r²SCAN gives tetragonal CaZnGeSe$_{4}$ [I$\bar{4}$] a min. optical phonon freq. at Γ (imag. as negative) of 58.53 1/cm, a ⟨ε$_{∞}$⟩ of 5.489, a direction-averaged n(0) of 2.343 and a linear birefringence (e-ray index minus o-ray index) of -0.095.